[r2SCAN meta-GGA] C4 Si2 Ti1 W1 (space group P3m1, trigonal), ordered P3m1 structure with 30% unlike-atom pairs: formation energy from the elements = -0.02 eV/atom
[r2SCAN meta-GGA] Sn2 Te5 (space group C2/m, monoclinic): lattice constant a = 14.60 angstrom, unit-cell parameter b = 4.314 angstrom, c lattice constant = 9.912 angstrom, volumetric mass density = 5.651 g/cm³, average nearest-neighbor distance = 2.883 angstrom, lattice angle β of the conventional cell = 124.5 °